Simulation summary

Task: estimate the r2SCAN+rVV10 result for a surface Al atom (bonded to 6 Ni and 3 Al, and to F of the adsorbate; 0.2 Å above the adsorbate-free surface's top heavy atom; one of 4 alike) beside intact adsorbed MoF6 on bare, unpassivated (110) NiAl (surface concentration Γ = 1.08 nm⁻²) (remark: partly dissociated, with a bond stretched by over 18%).
Answer: shortest Al-Ni bond distance 2.47 Å, largest bonded Al–Ni distance 2.66 Å, shortest Al–Al bond length 2.83 Å, longest Al–Al bond 2.99 Å and Al–F(ads) bond length 1.82 Å